Computed values

Crystal & Symmetry & System & Theory & Result \\
\hline
Ag$_{3}$Sn & - & (100) surface slab, thickness ≈ 7 Å, Au substituted for the outermost Ag & PBEsol & average nearest-neighbor distance ⟨d$_{NN}$⟩ 2.890 Å; vertical distance between the top and bottom atoms 5.160 Å; d$_{NN}$ between a substituted site and the rest of the film 2.895 Å \\
ordered Sc$_{0.75}$In$_{0.25}$N(010) slab & C2/m, monoclinic & 6.4 Å thick film & PBEsol & IP 4.20 eV \\